Simulation summary

InIr4Sc5 (P4/mmm), (101) face, 9.2 Å thin film
functional: r²SCAN
work function φ: 3.47 eV

Sn4Ga3MgSr2 (C222), neutral Sn vacancy (V_{Sn}) (site 2 of 3), 30 atoms/cell
functional: r²SCAN
DOS within ~0.4 eV of EF: 0.339 states/eV per atom

PtTa4 (I4/m), neutral Ta-on-Pt antisite (Ta_{Pt}), 25 atoms/cell
functional: HSEsol
DOS within ~0.4 eV of EF: 0.612 states/eV per atom

Ir2V6TiZr3 (R3m)
functional: GGA-PBEsol
bulk modulus B0: 193 GPa

Al8Hf3Sc (P3m1), Si substituting for Al (Si_{Al}) (site 3 of 4), sublattice concentration 1/24
functional: DFT-LDA
remark: doubtful: it includes the strain energy of another functional's geometry
ΔE_sub: -0.16 eV

Mg3Pd4Sb (R-3m)
functional: r²SCAN
DOS within ~0.4 eV of EF: 0.287 states/eV per atom

NiCo5PtFe2 (Cm)
functional: EAM (force field)
volume per atom: 11.4 A^3/atom

Zn7Rh (Fm-3m), neutral C in an interstitial position (C_{i}), Zn-rich case, periodic cell with 32 atoms
functional: r²SCAN
remark: doubtful
defect formation energy: 2.89 eV